Computed values

Q: What does r2SCAN meta-GGA give for GaAs (#216) ([110] tensile deformation with full transverse and shear relaxation)?
A: The length of the most stretched Ga–As bond at 0% tensile strain is 2.455 angstrom, the length of the most stretched Ga–As bond at 1% tensile strain is 2.464 angstrom, the length of the most stretched Ga–As bond at 2.5% tensile strain is 2.477 angstrom, the length of the most stretched Ga–As bond at 5% tensile strain is 2.502 angstrom, the length of the most stretched Ga–As bond at 7.5% tensile strain is 2.528 angstrom and the length of the most stretched Ga–As bond at 10% tensile strain is 2.555 angstrom.